Computed values

## AgGaOS in P21/c
r2SCAN meta-GGA results
D<sub>calc</sub>: 5.11 g/cc
formation energy ΔE<sub>cp</sub> relative to the most competing phases: 103 meV per atom
cohesion energy: 3.89 eV/atom

## Hf4Al3SiC7 in P3m1
r2SCAN meta-GGA results
D<sub>calc</sub>: 8.53 g/cc
formation energy ΔE<sub>cp</sub> relative to the most competing phases: 41 meV per atom
cohesion energy: 6.95 eV/atom
N(E<sub>F</sub>): 0.06 per eV per atom

## Pd2ThS4 in I41/a
r2SCAN meta-GGA results
D<sub>calc</sub>: 6.72 g/cc
formation energy ΔE<sub>cp</sub> relative to the most competing phases: 25 meV per atom
cohesion energy: 4.94 eV/atom

## monoclinic LuTe<sub>2</sub> in No. 12
r2SCAN meta-GGA results
D<sub>calc</sub>: 7.06 g/cc
formation energy ΔE<sub>cp</sub> relative to the most competing phases: 48 meV per atom
cohesion energy: 4.21 eV/atom

## LiPr2FeO6 in P21/c
r2SCAN meta-GGA results
D<sub>calc</sub>: 6.59 g/cc
formation energy ΔE<sub>cp</sub> relative to the most competing phases: -85 meV per atom

## orthorhombic Cu<sub>2</sub>In<sub>6</sub>O<sub>5</sub>Br<sub>5</sub> in No. 63
r2SCAN meta-GGA results
D<sub>calc</sub>: 5.28 g/cc
formation energy ΔE<sub>cp</sub> relative to the most competing phases: 77 meV per atom
cohesion energy: 3.56 eV/atom
N(E<sub>F</sub>): 0.08 per eV per atom

## KSnSb in P63mc
r2SCAN meta-GGA results
D<sub>calc</sub>: 4.17 g/cc
formation energy ΔE<sub>cp</sub> relative to the most competing phases: 26 meV per atom
cohesion energy: 2.63 eV/atom

## cubic MgBe<sub>3</sub>Te<sub>4</sub> in No. 215
r2SCAN+rVV10 results
D<sub>calc</sub>: 4.65 g/cc
formation energy ΔE<sub>cp</sub> relative to the most competing phases: 70 meV per atom
cohesion energy: 3.47 eV/atom